First-principles data

When bismuth triiodide (BiI3) [No. 162] is calculated with r2SCAN+rVV10, the bulk/shear modulus ratio is 1.81, the vl is 1.88 km s⁻¹, the transverse speed of sound is 1.06 km s⁻¹, the average sound speed v_avg is 1.18 km s⁻¹, the Debye temp. is 100 K and the κ_min is 0.18 W m⁻¹ K⁻¹.
When Pd6Y2P3 [No. 189] is calculated with r2SCAN meta-GGA, the perceptual lightness L* is 78, the a* is -1, the b* value is 0.00 and the chroma C* is 1.